{"formula": "Sr3Ni", "sg": "Cmcm", "xc": "r2SCAN+rVV10", "formation energy per atom [eV/atom]": 0.10}
{"formula": "Cu2Cd0.1Zn0.9GeTe4", "sg": "I-42m", "case": "random alloy", "xc": "r2SCAN+rVV10", "formation energy per atom [eV/atom]": -0.20}
{"formula": "Cr0.75Ni0.25B", "sg": "Cmcm", "case": "substitutionally disordered alloy", "xc": "DFT-r2SCAN", "formation energy per atom [eV/atom]": -0.33}
{"formula": "Bi4InS7", "sg": "Cm", "xc": "r2SCAN+rVV10", "formation energy per atom [eV/atom]": -0.43}
{"formula": "MnCrSe4", "sg": "C2/m", "xc": "r2SCAN+rVV10", "formation energy per atom [eV/atom]": -0.69}
{"formula": "Cu2Hg0.25Co0.75GeS4", "sg": "I-42m", "case": "random alloy", "xc": "DFT-r2SCAN", "formation energy per atom [eV/atom]": -0.43}
{"formula": "GeSe0.938Te0.062", "sg": "Pnma", "case": "substitutionally disordered alloy", "xc": "r2SCAN+rVV10", "formation energy per atom [eV/atom]": -0.20}
{"formula": "Ti2Ga0.5Sn0.5C", "sg": "P63/mmc", "case": "random alloy", "xc": "DFT-r2SCAN", "formation energy per atom [eV/atom]": -0.85}